Calculated properties

Compound  System  Functional  Remark  Result
magnesium-doped SiGe (F-43m) with a dopant concentration of 7.3×10²⁰ atoms/cm³ (3.12% of the silicon replaced)  atomically ordered alloy, regular array of charge-neutral dopants, local symmetry -43m, undoped lattice constants from r2SCAN  r²SCAN  not checked against measurements; the moment in the relaxation may come from a coarse k-mesh  magnetic moment per dopant 0.30 μB
MgZnO2 (Pmc21) with Mo on 12.5% of the Mg sites (2.6×10²¹ cm⁻³)  ordered alloy, periodic array of neutral dopants, at the undoped r2SCAN lattice, site symmetry 1, no spin-orbit coupling  HSE06 on r2SCAN geometries  not checked against measurements; the host is distorted throughout the cell; another form is close in energy, and other methods may prefer it  magnetic moment per dopant 2 μB; magnetic moment on Mo 1.67 μB; magnetic moment on Mo's neighbors 0.13 μB
Fd-3m Si_(1−x)Mn_x with x = 1.56% (7.7×10²⁰ substitutional Mn atoms per cm³)  neutral dopant in a -43m configuration, repeated periodically, cell clamped at the dopant-free r2SCAN lattice, SO coupling ignored  HSE06 on r2SCAN geometries  not checked against measurements  magnetic moment per dopant 3 μB; magnetic moment on Mn 3.87 μB; magnetic moment on Mn's neighbors -0.42 μB
2H-stacked MoSe₂ (P63/mmc) in which bromine substitutes for 1% of the selenium atoms (impurity density 3.2×10²⁰ cm⁻³)  bulk layered compound, periodic impurities in the neutral charge state, lattice vectors from r2SCAN+rVV10 before doping, SOC off  LAK on r2SCAN+rVV10 geometries  not checked against measurements; its carriers are neither clearly free nor bound  magnetic moment per dopant 0.88 μB; magnetic moment on Br 0.02 μB; magnetic moment on Br's neighbors 0.85 μB
InSb (F-43m) with Ge on 6.25% of the In sites (9.0×10²⁰ cm⁻³)  periodic array of neutral dopants, at the undoped r2SCAN+rVV10 lattice, no spin-orbit coupling  HSE06 on r2SCAN geometries  not checked against measurements; unreliable, as the coarse k-mesh may polarize the carriers falsely; its carriers are neither clearly free nor bound  magnetic moment per dopant 0.50 μB; magnetic moment on Ge 0.06 μB; magnetic moment on Ge's neighbors 0.19 μB
α-Ga2O3 (R-3c) with Mo on 6.25% of the Ga sites (2.6×10²¹ cm⁻³)  periodic array of neutral dopants, at the undoped r2SCAN lattice, no spin-orbit coupling  HSE06 on r2SCAN geometries  not checked against measurements  magnetic moment per dopant 3 μB; magnetic moment on Mo 2.52 μB; magnetic moment on Mo's neighbors 0.10 μB
AlN (P63mc) at a doping level of 3.0×10²¹ cm⁻³ (6.25% substitution of Al by Ge)  neutral dopants in a periodic supercell, undoped r2SCAN lattice parameters, without SOC  LAK on r2SCAN geometries  not checked against measurements; its carriers are neither clearly free nor bound  magnetic moment per dopant 0.61 μB; magnetic moment on Ge 0.19 μB; magnetic moment on Ge's neighbors 0.26 μB
vanadium-doped P6₃mc ZnO with 1.39% substitution on the zinc sublattice (5.9×10²⁰ dopant atoms/cm³)  neutral dopants in a periodic supercell, undoped r2SCAN lattice parameters, without SOC  LAK on r2SCAN geometries  not checked against measurements  magnetic moment per dopant 2.03 μB; magnetic moment on V 1.84 μB; magnetic moment on V's neighbors 0.03 μB
SiGe (F-43m) with Mn on 3.12% of the Si sites (7.3×10²⁰ cm⁻³)  ordered alloy, periodic array of neutral dopants, at the undoped r2SCAN lattice, no spin-orbit coupling  r²SCAN  not checked against measurements; its carriers are neither clearly free nor bound  magnetic moment per dopant 3 μB; magnetic moment on Mn 3.70 μB; magnetic moment on Mn's neighbors -0.42 μB
AlAs (F-43m) with O on 1.56% of the As sites (3.4×10²⁰ cm⁻³)  periodic array of neutral dopants, at the undoped r2SCAN lattice, site symmetry 3m, no spin-orbit coupling  TASK on r2SCAN geometries  not checked against measurements  magnetic moment per dopant 1 μB; magnetic moment on O 0.04 μB; magnetic moment on O's neighbors 0.22 μB
Mo-doped MgZnO₂ (Pmc2₁) with 3.12% of the Mg sites replaced by Mo (6.6×10²⁰ cm⁻³)  ordered alloy, periodic array of neutral dopants, at the undoped r2SCAN lattice, site symmetry 1, no spin-orbit coupling  r²SCAN  not checked against measurements; another form is close in energy, and other methods may prefer it  magnetic moment per dopant 3 μB; magnetic moment on Mo 2.34 μB; magnetic moment on Mo's neighbors 0.23 μB
2H-phase WSe₂ (P63/mmc) with 6.25% substitution of F for Se (dopant density 2.0×10²¹ cm⁻³)  no SOC, bulk layered, periodic neutral dopants at the undoped r2SCAN+rVV10 lattice constants, m site  TASK on r2SCAN+rVV10 geometries  not checked against measurements; another form is close in energy, and other methods may prefer it  magnetic moment per dopant 1 μB; magnetic moment on F 0.04 μB; magnetic moment on F's neighbors 0.95 μB